Ti3VN4 [R-3m] / r²SCAN / ΔH_f: -1.78 eV per atom